DFT results

* gaseous RhH(PF3)4⁻, doublet, anion of: hydridotetrakis(trifluorophosphine)rhodium: ωB97X-D3(BJ) maximum P-Rh-P angle 121 °